{"compound": "Si3N4", "space_group": "I-43d", "system": "with the lattice vectors of Ge3N4", "method": "DFT-r2SCAN", "calculated band gap [eV]": 3.11, "measured": "unstrained Si3N4 (amorphous): band gap 5.0 eV (298 K)"}